Calculated properties

rutile SnO$_{2}$ was studied in ensemble Monte Carlo (on r2SCAN's valleys corrected by HSE06), where its electron drift velocity reduction from E$_{peak}$ to 2E_peak equals 32 %, its electron peak velocity v$_{peak}$ equals 2.91 10⁷ cm/s, its field E at which electron v$_{d}$ reaches 90% of v$_{max}$ equals 240 kV/cm, its μ$_{e}$ along the field (Monte Carlo) equals 390 cm² V⁻¹ s⁻¹, its field strength at which the electron drift velocity v$_{d}$ peaks equals 320 kV/cm and its average carrier energy for electrons under a 300 kV/cm applied field equals 0.646 eV.
Within ensemble Monte Carlo (on r2SCAN's valleys corrected by HSE06), MgCdS$_{2}$ (#26) is found to have an electron drift velocity reduction from E$_{peak}$ to 2E_peak of 32 %, an electron peak velocity v$_{peak}$ of 1.82 10⁷ cm/s, a field E at which electron v$_{d}$ reaches 90% of v$_{max}$ of 90 kV/cm, a μ$_{e}$ along the field (Monte Carlo) of 290 cm² V⁻¹ s⁻¹, a field strength at which the electron drift velocity v$_{d}$ peaks of 120 kV/cm and an average carrier energy for electrons under a 100 kV/cm applied field of 0.252 eV.
Within ensemble Monte Carlo (on r2SCAN's valleys corrected by HSE06), AgZn$_{2}$InS$_{4}$ (#121) is found to have an electron drift velocity reduction from E$_{peak}$ to 2E_peak of 34 %, an electron peak velocity v$_{peak}$ of 1.89 10⁷ cm/s, a field E at which electron v$_{d}$ reaches 90% of v$_{max}$ of 44 kV/cm, a μ$_{e}$ along the field (Monte Carlo) of 610 cm² V⁻¹ s⁻¹, a field strength at which the electron drift velocity v$_{d}$ peaks of 58 kV/cm and an average carrier energy for electrons under a 100 kV/cm applied field of 0.832 eV.
Within ensemble Monte Carlo (on r2SCAN's valleys corrected by HSE06), chalcopyrite InGaP$_{2}$ is found to have an electron drift velocity reduction from E$_{peak}$ to 2E_peak of 30 %, an electron peak velocity v$_{peak}$ of 1.83 10⁷ cm/s, an average electron velocity over the first 50 nm at 20 kV/cm of 1.85 10⁷ cm/s and an electron v$_{d}$ (20 kV/cm) of 1.36 10⁷ cm/s.
Cd2GaAsS2 (P3m1) was studied in ensemble Monte Carlo (on r2SCAN's valleys corrected by HSE06), where its electron drift velocity reduction from E$_{peak}$ to 2E_peak equals 29 %, its electron peak velocity v$_{peak}$ equals 2.30 10⁷ cm/s, its field E at which electron v$_{d}$ reaches 90% of v$_{max}$ equals 16 kV/cm, its μ$_{e}$ along the field (Monte Carlo) equals 1900 cm² V⁻¹ s⁻¹, its field strength at which the electron drift velocity v$_{d}$ peaks equals 23 kV/cm and its average carrier energy for electrons under a 100 kV/cm applied field equals 1.103 eV.